| formula | space group | system | method | result |
|---|---|---|---|---|
| Cu4S5 | P63/mmc | - | r2SCAN meta-GGA | volume 17.0 Å³/atom |
| Cs$_3$Mn$_2$O$_8$ | R$\bar{3}$m | - | r2SCAN meta-GGA | B$_0$ 25 GPa; modulus of rigidity (G) 10 GPa; modulus of elasticity 25 GPa |
| CsV$_2$O$_5$ | P4/n | - | r²SCAN+U | formation enthalpy -2.43 eV per atom |
| CuMnFeTe$_3$ | Imm2 | transition: Néel | r²SCAN linear response | Weiss temperature from linear-response exchange parameters -657 K |